Simulation summary

At the HSE level, an interstitial C atom in diamond cubic Si (charge -1, spin 1/2, about Cs symmetry, nucleus: Si with 1 C at 1.76 Å and 2 Si at 2.28 Å, with the most spin) (remark: the isotropic part lacks core polarization) shows a smallest-magnitude principal value of the ²⁹Si hyperfine tensor of -81.8 MHz, an intermediate-magnitude principal value of the ²⁹Si hyperfine tensor of -82.2 MHz and a ²⁹Si A-tensor eigenvalue of greatest magnitude of -208 MHz.